Ga1 Pd2 Pt1 (P4/mbm) / DFT-r2SCAN / abs. cross section per particle volume (small sphere in water, 400–700 nm): 14 μm²/μm³ / abs. cross section per particle volume (small sphere in water, 700–1350 nm): 4.3 μm²/μm³